With DFT (r2SCAN), we obtain for a Zn atom (neighbours O at 1.97, 2.01, 2.02 and 2.02 Å; nearest metal Zn at 2.93 Å; 2.94 Å from the defect) at interstitial H (charge +1; as a hydroxyl; nearest metals Zn at 2.3 Å, Zn at 2.4 Å, Zn at 2.5 Å, Zn at 2.5 Å and Zn at 2.8 Å) in a-InZnO (In:Zn = 1:5) (remark: such values missed their lab check; a learned potential made the glass) a zinc-67 quadrupolar coupling C_Q of 11.7 MHz and an EFG asymmetry parameter η of 0.79.
With HSE06 on r2SCAN geometries, we obtain for a Zn atom (bonded to 4 O; to 5 O without the defect; 2.45 Å from the defect) at an O vacancy holding one H (charge +1; as H on metal; the missing O was bonded to 1 Ga and 3 Zn; nearest metals Ga at 1.8 Å, Zn at 2.1 Å, Zn at 2.4 Å, Zn at 2.5 Å and In at 3.2 Å) in amorphous phase of In-Ga-Zn-O with 3:2:1 cation stoichiometry (remark: such values missed their lab check; a learned potential made the glass) a zinc-67 quadrupolar coupling C_Q of 26.9 MHz.
With r2SCAN with semicore states, we obtain for a Zn atom (bonded to 4 O at 1.90 to 2.04 Å) in amorphous phase of In-Ga-Zn-O with 2:1:3 cation stoichiometry (pristine, quenched model 3) (remark: such values missed their lab check; a learned potential made the glass) a zinc-67 quadrupolar coupling C_Q of 23.4 MHz.
With LAK on r2SCAN geometries, we obtain for a Zn atom (bonded to 4 O; 3.88 Å from the defect) at an O vacancy (charge 0; the missing O was bonded to 1 Ga and 2 Zn; nearest metals Zn at 1.6 Å, Zn at 1.6 Å, Ga at 2.4 Å, Zn at 2.7 Å and Zn at 2.8 Å) in a-GaZnO (Ga:Zn = 1:5) (remark: such values missed their lab check; a learned potential made the glass) a zinc-67 quadrupolar coupling C_Q of -13.1 MHz.
Calculations on a Zn atom (bonded to 4 O; 3.51 Å from the defect) at an O vacancy holding two H (charge +2; as one H on metal and a hydroxyl; the missing O was bonded to 2 Ga and 2 Zn; nearest metals Ga at 1.7 Å, Ga at 2.3 Å, Zn at 2.4 Å, Zn at 2.5 Å and Ga at 3.5 Å) in a-GaZnO (Ga:Zn = 2:1) with LAK on r2SCAN geometries (remark: such values missed their lab check; a learned potential made the glass) yield a zinc-67 quadrupolar coupling C_Q of -12.2 MHz.
With HSE06 on r2SCAN geometries, we obtain for a Zn atom (bonded to 4 O; 2.59 Å from the defect) at interstitial H (charge -1; as a hydroxyl; nearest metals Zn at 2.4 Å, Zn at 2.5 Å, Zn at 2.6 Å, Zn at 2.7 Å and In at 2.8 Å) in amorphous phase of In-Ga-Zn-O with 1:1:2 cation stoichiometry (remark: such values missed their lab check; a learned potential made the glass; it may ionize in a larger cell; metals trap two of the electrons, and in HSE06 such forms are almost never as stable as charge +1) a zinc-67 quadrupolar coupling C_Q of 22.1 MHz.
With DFT (r2SCAN), we obtain for a Zn atom (neighbours O at 1.94, 1.98 and 2.14 Å; H at 1.62 Å; nearest metal Zn at 2.93 Å; 1.62 Å from the defect) at an O vacancy holding one H (charge -1; as H on metal; the missing O was bonded to 1 Ga and 2 Zn; nearest metals Ga at 1.6 Å, Zn at 1.7 Å, Zn at 2.3 Å, Zn at 3.1 Å and Zn at 3.2 Å) in amorphous phase of In-Ga-Zn-O with 1:1:4 cation stoichiometry (remark: such values missed their lab check; a learned potential made the glass; metals trap two of the electrons, and in HSE06 such forms are almost never as stable as charge +1) a zinc-67 quadrupolar coupling C_Q of 20.5 MHz and an EFG asymmetry parameter η of 0.45.
Calculations on a Zn atom (bonded to 4 O; 3.36 Å from the defect) at an O vacancy holding two H (charge +2; as one H on metal and a hydroxyl; the missing O was bonded to 3 In; nearest metals In at 1.9 Å, In at 2.3 Å, In at 2.7 Å, Zn at 3.3 Å and Zn at 3.4 Å) in a-InZnO (In:Zn = 1:1) with HSE06 on r2SCAN geometries (remark: such values missed their lab check; a learned potential made the glass; includes a lasting rearrangement of the glass) yield a zinc-67 quadrupolar coupling C_Q of 22.6 MHz.